Calculated properties

Task: estimate the r²SCAN0 result for tetragonal zircon VBiO4.
Answer: bulk modulus 133 GPa
Measurements on VBiO4 (C2/c) find a bulk modulus of 150 GPa.

Task: estimate the PBE result for dwornikite (NiSO4·H2O).
Answer: heat of formation -1.11 eV per atom